First-principles data

alpha-Al2O3 (R-3c), K on Al's site by DD-RSH-CAM (remark: a charge may not be stable; the host's gap may be too wide) => transition level above valence band (0/-1) 3.35 eV, transition level below conduction band (0/-1) 6.63 eV, transition level above valence band (-1/-2) 3.43 eV, transition level below conduction band (-1/-2) 6.55 eV
bare Ru(0001), reaction HfCp(OMe)3 → Hf(C5H5)(OMe)2* + OMe* (HfCp(OMe)3 = (cyclopentadienyl)trimethoxohafnium), 1.01 nm² cell, gas at 10 Pa by transition-state theory on rev-vdW-DF2//r2SCAN+rVV10 (remark: this method missed its lab check on sticking probabilities; with estimated vibrations) => log10 of the rate constant of the reaction from the adsorbed state in s⁻¹ (250 °C) 8.8
amorphous indium gallium zinc oxide with an atomic ratio of In:Ga:Zn = 3:1:1, O atom (bonded to 4 In; 3.00 Å from the defect) at interstitial H (charge -1; as a hydroxyl; nearest metals In at 2.4 Å, In at 2.5 Å, In at 2.9 Å, Ga at 2.9 Å and Ga at 3.3 Å) by HSE06 on r2SCAN geometries (remark: such values missed their lab check; a learned potential made the glass; metals trap two of the electrons, and in HSE06 such forms are almost never as stable as charge +1) => quadrupole coupling C_Q of ¹⁷O 4.35 MHz
the reaction CHC(CH)CH* → CHCCH* + CH* on Si-terminated hexagonal MoSi2(10-11) by harmonic transition-state theory on rev-vdW-DF2 (remark: this method missed its lab check on barriers; the surface itself rearranges) => log10 of the forward rate constant in s⁻¹ (200 °C) -0.3, log10 of the forward rate constant in s⁻¹ (300 °C) 2.2, log10 of the forward rate constant in s⁻¹ (400 °C) 3.9, log10 of the backward rate constant in s⁻¹ (300 °C, per site at unit coverages) 1.5
hydroxylated (-111) surface of monoclinic HfO2 with 2.3 terminal and 2.3 bridging OH groups per nm², surface Hf atom (bonded to 6 O, and to S of the adsorbate; 1.8 Å below the adsorbate-free surface's top heavy atom) beside intact adsorbed PhSH, at a coverage of 0.76/nm² by HSE06 ΔSCF on r2SCAN+rVV10 geometries (remark: its lab check passed, but had no case like this; its calibration, in a metal, may not carry over; less sure for a transition metal in a compound) => core-level Hf 4f7/2 binding energy (from the vacuum level of the adsorbate-free surface, calibrated to one measured line) 21.36 eV
OH-terminated SiO2(101) (α-cristobalite, single silanols, 4.9 OH nm⁻²), etch step (*O)3TiF + HF(g) → (*O)2TiF2···*OH (HF adding across the Ti-O back bond; Ti in place of the reacting Si atom), periodic slab with a lateral area of 1.63 nm² by HSE06-D3(BJ)//r2SCAN+rVV10 => calculated gap of the thin slab with its surface states (before the step) 6.39 eV, highest occupied level of the slab (before the step, relative to vacuum) -9.16 eV, lowest unoccupied level of the slab (before the step, relative to vacuum) -2.77 eV, calculated gap of the thin slab with its surface states (at the transition state) 5.95 eV, calculated gap of the thin slab with its surface states (with the products adsorbed) 5.99 eV
pseudomorphic V overlayer on Rh(110) by r2SCAN+rVV10 => biaxial misfit strain (positive if stretched) (against fcc (110) at the same volume per atom) 1.1 %
breakup of the free negative ion PH2F⁻ into PH2⁻ and F fragments by ωB97M-V//ωB97X-D3(BJ) (remark: not checked against measurements; the ion is at best metastable) => dissociation energy at 0 K 3.10 eV
180° domain wall on the (11-20) plane in wurtzite AlN, armchair 180° wall, a-lattice strained biaxially by -4%, ⊥ Ps by HSE06 on r2SCAN+rVV10 geometries (remark: not checked against measurements) => wall energy 347.6 mJ/m², barrier for the whole wall to move one step 455.1 mJ/m²
pristine (100) surface of TiN, inhibitor layer of ethanol (bound by EtOH → C2H5O* + ½ H2), A = 1.78 nm², θ = 0.6 molecules nm⁻² by r2SCAN+rVV10 => mean length of the O-Ti bonds to the surface 1.84 Å, mean Bader charge of a molecule's largest adsorbed fragment -0.61 e, change in the cell's dipole moment from the uninhibited surface (positive if its positive end points outward) -0.04 e Å
O-deficient orthorhombic Pca2_1 Hf0.25Zr0.75O2 with uncompensated vacancies on 1.56% of the O sites, fully relaxed, one Zr24Hf8O63 special quasirandom structure (SQS), single-domain, x_1 along the long axis and x_3 along P, with P referenced to fluorite by r2SCAN+rVV10 (remark: not checked against measurements) => piezoelectric constant e33 -1.78 C/m², piezoelectric constant e31 -1.55 C/m², piezoelectric constant e32 -1.76 C/m², piezoelectric constant e15 -0.23 C/m², piezoelectric constant e24 0.70 C/m²
added Mo atom in a-Ta4N5, starting positions at the largest voids, after relaxation, mean over sites by DFT (r2SCAN) (remark: not checked against measurements; a learned potential made the glass; the glass settled further at some sites) => solution energy (against bulk Mo) 1.14 eV